Calculated properties

We ran optB88-vdW//rev-vdW-DF2 on the bond scission of adsorbed OCHNCHC(O)O that gives OCHNCHCO* and O* on copper (111) (remark: the same calculation in rev-vdW-DF2 missed its lab check) and found that its activation barrier from the adsorbed reactant is 0.88 eV.

We ran LAK on Mg2Tl (P-62m) (r2SCAN structure) and found that its mean Fermi velocity is 9.56 ×10⁵ m/s.

When the reaction N-H* + MgCp2 → N-Mg(C5H5)* + CpH (first ligand exchange) on (0001) surface of β-Si3N4 covered by 6.0 NH2 and 6.0 NH per nm² (lateral cell area of 1.50 nm²) is calculated with ωB97M-V//r2SCAN+rVV10 (remark: not checked against measurements), the adsorption energy before reaction (negative if bound) is -0.80 eV, the reaction energy (from the separated reactants to the separated products) is 0.09 eV, the reaction energy (from the separated reactants to the separated products, at the best site found) is -0.31 eV and the reaction energy (from the separated reactants to the adsorbed products, before desorption) is 0.29 eV.

When NH2 adsorbed on silicon (100)-(2×1) terminated with one Cl per dimer atom (0.85 intact molecules per nm²) is calculated with HSE06-D3//r2SCAN+rVV10 (remark: not checked against measurements; at best metastable, as a reacted form is lower in r2SCAN+rVV10; a bond of the surface opens), the adsorption energy (negative if bound) is -1.78 eV.